We ran HSE06 on a near-interface V_O plus N for Al2O3 on As-terminated GaAs(001) (1.8 Å into amorphous Al2O3 from interface 1, the upper As-terminated GaAs(001) face against Al2O3) (remark: one site in one model; shallow levels aren't counted) and found that its charge state stable throughout the band gap of GaAs is -1 e.